First-principles data

| Compound | Symmetry | Case | Functional | Remark | Result | experiment |
|---|---|---|---|---|---|---|
| V$_2$SnO$_6$(10$\bar{1}$2) | P$\bar{3}$1m, No. 162 | - | r²SCAN | - | electron work function 5.70 eV | - |
| ZrSc$_2$N$_3$ | Immm, No. 71 | - | r2SCAN+rVV10, from the optical spectrum | - | free-carrier plasma frequency ω$_p$ 5.66 eV | - |
| CdTl$_2$GeTe$_4$ | I$\bar{4}$2m, No. 121 | - | r²SCAN | - | theoretical Kane energy E$_P$ of the lowest direct interband transition 0.00 eV | - |
| ScMoO4 | Pbcn | - | r2SCAN+U | - | crystallographic density D$_x$ 4.92 g/cm3; ΔE vs. competing phases 37 meV per atom | - |
| beta-Zn3(PO4)2 | P21/c | - | HSE | - | theoretical band gap 5.43 eV | - |
| La$_2$N$_2$S | C2/c, No. 15 | - | r²SCAN | - | κ$_L$ along a at 300 K (BTE, r2SCAN) 3.14 W m-1 K-1; phonon thermal conductivity along b at 300 K from r²SCAN Boltzmann transport calculations 3.42 W m-1 K-1; c-axis phonon thermal conductivity κ$_{ph}$ at T = 300 K (Boltzmann transport equation, r²SCAN meta-GGA) 3.54 W m-1 K-1; phonon mean free path at which the normalized cumulative κ$_L$ reaches 0.5 (BTE with r2SCAN, T = 300 K) 29.9 nm; isotope-pure κ$_{ph}$ at T = 300 K, averaged over directions (BTE, r2SCAN) 3.42 W m-1 K-1; relative weight of four-phonon processes in the scattering of heat-conducting phonons at 300 K (r2SCAN Boltzmann transport) 5.9 % | - |
| AcSi$_3$ | P6$_3$/mmc, No. 194 | - | linear response in r2SCAN | - | λ 0.62 | - |
| BeCr2O4 | Pnma | temperature: 300 | GGA-PBEsol | - | relative contribution of four-phonon processes to the scattering of heat-carrying modes at 300 K, from the Boltzmann transport equation with the PBEsol functional 3.1 %; MFP above which phonons contribute half of κ$_L$ at 300 K from the Boltzmann transport equation with PBEsol 122.1 nm | - |
| MoLu$_2$O$_6$(110) | C2/c, No. 15 | - | r²SCAN | - | surface energy γ 0.86 J m⁻² | - |
| InGeSe$_3$ | P$\bar{3}$1m, No. 162 | - | r2SCAN+rVV10 | - | ΔH$_f$ -0.52 eV/atom | - |
| phenacite (Be$_2$SiO$_4$) | - | - | r²SCAN | - | ΔH$_f$ -3.01 eV/atom | formation enthalpy = -2117 kJ/mol (298 K) |
| Pr3In2Sn3 | Cmcm | (112) surface | r²SCAN | - | electron work function 4.01 eV | - |
| SnTa$_4$C$_2$ | Cmcm, No. 63 | - | Ziman's formula (on r2SCAN's electron-phonon coupling, with PBEsol's spin-orbit correction) | - | relative increase in electron-phonon resistivity with temperature at 300 K in r²SCAN (spin-orbit correction included, if any) 0.372 % per K | - |
| MgHg2Se3 | Imm2 | temperature: 300 | Boltzmann equation in the hybrid HSE06 | - | direction-averaged lattice thermal conductivity κ$_{lat}$ at 300 K from the HSE06 phonon BTE 1.25 W m-1 K-1; phonon thermal conductivity κ$_{ph}$ in the direction where it is lowest, from the Boltzmann equation with HSE06 at 300 K 0.88 W m-1 K-1; lattice thermal conductivity anisotropy ratio κ$_{max}$/κ$_{min}$ at 300 K (BTE, HSE06) 1.80; average phonon linewidth as a percentage of frequency at 300 K from a BTE calculation at the HSE06 level 5.41 %; off-diagonal share of the lattice thermal conductivity at 300 K in an HSE06 BTE calculation 7.16 % | - |
| Nd2Cu2Cd | Cmmm | - | r²SCAN | - | cell volume per atom 22.9 A^3/atom | - |
| Ni$_3$LiO$_4$ | C2/m, No. 12 | start: HSE06 | G₀W₀@HSE06 | - | HSE06+G0W0 band gap 1.97 eV; smallest same-spin direct gap from G0W0 on top of HSE06 2.44 eV; CBM spin splitting ΔE$_{CBM}$ (G₀W₀/HSE06) 0.66 eV; energy separation between spin-up and spin-down valence band maxima from one-shot GW on HSE06 0.37 eV | - |
| GaZnPt$_2$ | Fm$\bar{3}$m, No. 225 | - | r2SCAN+rVV10, with independent particles | - | extinction coefficient κ of the film at a wavelength of 193 nm 1.66; Re(ñ) of the film at 193 nm 2.08; thickness needed to block 193 nm light to OD 3 63 nm | - |
| La$_3$LiSe$_4$ | Pm$\bar{3}$m, No. 221 | - | r2SCAN+rVV10 | - | magnetic moment 0.00 μ_B/atom | - |
| Sc2Ge2O7 | Fd-3m | - | Meep, on r2SCAN with the gap of HSE06 | - | efficiency η of a metalens zone (λ = 365 nm) 60.2 % | - |
| AgPd(110) | Pm$\bar{3}$m, No. 221 | - | r²SCAN | - | electron work function 4.90 eV | - |
| Zr3PbO | Cmcm | - | r²SCAN | - | crystallographic density D$_x$ 8.84 g/cm3; ΔE vs. competing phases 119 meV per atom; cohesive energy (E$_{coh}$) 5.79 eV/atom; N(E$_F$) 0.70 per eV per atom | - |
| InCu$_2$BS$_4$ | I$\bar{4}$, No. 82 | - | PBEsol, with HSE06's band energies | - | product of the electron mobility and the 3/2 power of the relative DOS effective mass 55 cm²/(V s); electron mobility along [001] (tetragonal) or [0001] (trigonal or hexagonal) 410 cm²/(V s) | - |
| PtLaBr | P$\bar{3}$m1, No. 164 | - | AMSET (on r2SCAN's bands) | - | electron mobility in the photodiode 1.1 cm²/(V s); hole mobility in the photodiode 1.0 cm²/(V s) | - |
| AlIn$_2$N$_3$ | Cmc2$_1$, No. 36 | - | r2SCAN+rVV10 | - | κ$_L$ along a at 300 K (BTE, r2SCAN) 45.12 W m-1 K-1; phonon thermal conductivity along b at 300 K from r²SCAN Boltzmann transport calculations 51.25 W m-1 K-1; c-axis phonon thermal conductivity κ$_{ph}$ at T = 300 K (Boltzmann transport equation, r²SCAN meta-GGA) 53.54 W m-1 K-1; phonon mean free path at which the normalized cumulative κ$_L$ reaches 0.5 (BTE with r2SCAN, T = 300 K) 397.2 nm; isotope-pure κ$_{ph}$ at T = 300 K, averaged over directions (BTE, r2SCAN) 50.26 W m-1 K-1; relative weight of four-phonon processes in the scattering of heat-conducting phonons at 300 K (r2SCAN Boltzmann transport) 4.3 % | - |
| Nd$_2$PbSi$_2$Se$_8$ | Cc, No. 9 | - | r2SCAN+rVV10 | without LO-TO splitting | highest Γ-point phonon frequency 440 cm⁻¹ | - |
| ordered PbZr$_{0.75}$Ti$_{0.25}$O$_3$ | P1, No. 1 | - | r²SCAN | - | cell volume per atom 14.0 A^3/atom | - |
| Ga$_4$HgAs$_4$Se | R3m, No. 160 | - | Boltzmann equation in r2SCAN+rVV10 | - | fraction of the phonon thermal conductivity carried by interband tunneling at 300 K (r2SCAN BTE) 4.07 %; ratio of κ$_L$ in the most conductive direction to that in the least conductive at 300 K (Boltzmann transport, r²SCAN) 5.56; r2SCAN BTE phonon thermal conductivity κ$_{ph}$ in the direction of poorest heat conduction at 300 K 0.93 W m-1 K-1; average relative linewidth ⟨Γ/ω⟩ at 300 K from the r2SCAN phonon Boltzmann equation 3.31 %; r2SCAN BTE lattice thermal conductivity at 300 K, averaged over x, y and z 3.77 W m-1 K-1 | - |
| bcc Ta | - | - | r²SCAN | - | ratio of the second-largest to the largest principal plasma energy 1; α$_{sol}$ (flat surface) 32 %; visible light transmittance of a film 10 nm thick 48 %; localized surface plasmon resonance quality factor −ε$_1$/ε$_2$ at 633 nm 0.76; spectral reflectance at 633 nm 56 %; reflectance difference between polarizations at 633 nm 0 points | - |
| ordered CsTe$_{0.5}$Se$_{1.5}$ | P2$_1$/c, No. 14 | - | HSE | - | theoretical band gap 2.45 eV | - |
| HgBeSe2 | I-42d | - | HSE | - | cell volume per atom 22.3 A^3/atom | - |
| Al$_4$CON$_2$ | Pmn2$_1$, No. 31 | - | HSE | - | theoretical smallest valence-to-conduction band separation at the same k-point 4.95 eV | - |
| HgMg$_2$Se$_3$ | Cc, No. 9 | temperature: 300, mass of: Mg, mass: 200.6 | Boltzmann equation in r2SCAN+rVV10, with Mg's mass set to 200.6 | - | orientation-averaged phonon thermal conductivity at 300 K from the Boltzmann transport equation using r²SCAN and a modified mass for one element 1.65 W m-1 K-1; maximum directional κ$_L$ at 300 K from the r2SCAN phonon Boltzmann transport equation with one element's mass modified 1.79 W m-1 K-1; lattice thermal conductivity along the least conductive direction at 300 K (BTE, r2SCAN, one element's atomic mass modified) 1.52 W m-1 K-1; ratio of maximum to minimum directional lattice thermal conductivity at 300 K from the Boltzmann transport equation with r2SCAN and an altered atomic mass for one element 1.18; direction-averaged κ$_L$ at 300 K without isotope scattering (r2SCAN phonon BTE, modified atomic mass for one element) 1.68 W m-1 K-1; average phonon linewidth-to-frequency ratio at 300 K from the r2SCAN Boltzmann transport equation with the mass of one element modified 2.01 % | - |